When LiCuAg2ZrSe4 in P-42m is calculated with DFT-HSE06, the formation energy is -0.87 eV atom⁻¹.
We ran PET-OMat-S (machine-learned potential) on Sr3RuC4 in No. 12 and found that its formation energy is -0.03 eV atom⁻¹.
When Ta4SeS11 in No. 6 is calculated with DFT (LDA) (remark: doubtful: it includes the strain energy of another functional's geometry), the formation energy is -1.10 eV atom⁻¹.
We ran DFT (LDA) on Ba2Mg6SiGe2 in No. 38 (remark: doubtful: it includes the strain energy of another functional's geometry) and found that its formation energy is -0.33 eV atom⁻¹.
We ran DFT-r2SCAN on LiCu3Cl4 in No. 121 and found that its formation energy is -0.93 eV atom⁻¹.
We ran PET-OMat-S (machine-learned potential) on W2CoRuCu3Ni in C2/m and found that its formation energy is 0.27 eV atom⁻¹.
When V2ZnN in No. 194 is calculated with DFT-r2SCAN, the formation energy is -0.75 eV atom⁻¹.
When Ba2Sn3PbTe6 in No. 8 is calculated with PET-MAD-S 1.6 (machine-learned potential), the formation energy is -0.90 eV atom⁻¹.
When Ag6Cd2HgSn3S6Se6 in P1 is calculated with DFT-PBEsol, the formation energy is -0.26 eV atom⁻¹.
When Zr2Rh2Au in No. 127 is calculated with PET-OMAD-S (machine-learned potential), the formation energy is -0.75 eV atom⁻¹.
We ran r2SCAN+D3(BJ) on a two-dimensional structure of TaWS4 in No. 59 (1 layer) and found that its formation energy is -1.04 eV atom⁻¹.
We ran PET-MAD-S 1.6 (machine-learned potential) on Hf3TiV6Mo4 in No. 8 and found that its formation energy is 0.02 eV atom⁻¹.
We ran rVV10 on a two-dimensional structure of Bi2Sb2S3Te3 in No. 6 (1 layer) and found that its formation energy is -0.20 eV atom⁻¹.
We ran DFT-r2SCAN on ZnInAsTe in No. 160 and found that its formation energy is -0.47 eV atom⁻¹.
We ran r2SCAN+D3(BJ) on Y2OI2 in C2/m and found that its formation energy is -2.37 eV atom⁻¹.
When Mg4Cd6SeS3Te6 in No. 5 is calculated with DFT-PBEsol, the formation energy is -0.62 eV atom⁻¹.
We ran PBEsol+D3 on InAlS3 in No. 36 (remark: doubtful: it includes the strain energy of another functional's geometry) and found that its formation energy is -0.92 eV atom⁻¹.
When Au3Sn2Bi2 in No. 12 is calculated with DFT (LDA) (remark: doubtful: it includes the strain energy of another functional's geometry), the formation energy is -0.11 eV atom⁻¹.
We ran DFT (LDA) on W5Cr in No. 12 (remark: doubtful: it includes the strain energy of another functional's geometry) and found that its formation energy is 0.07 eV atom⁻¹.
When CsNa2Bi in Pmmn is calculated with DFT (LDA), the formation energy is -0.49 eV atom⁻¹.
We ran DFT-r2SCAN on ZrIr2Cu in No. 123 and found that its formation energy is -0.59 eV atom⁻¹.
When BaPb3SeS3 in No. 139 is calculated with SevenNet-0 (machine-learned potential), the formation energy is -0.93 eV atom⁻¹.
When ZrW2Mo3N6 in No. 149 is calculated with MS-PBEl, the formation energy is -0.36 eV atom⁻¹.
When Ca2SiSe4 in No. 65 is calculated with PET-OMat-S (machine-learned potential), the formation energy is -1.16 eV atom⁻¹.